DFT results

BLYP run on KClF [I4/mmm] finished: formation energy = -1.91 eV per atom